- rutile (titanium dioxide), uniaxial strain ∥ [001]: -0.8%: r²SCAN static dielectric constant 344.0; vs experiment: unstrained TiO2 (rutile, P42/mnm): static permittivity = 100 (ceramic)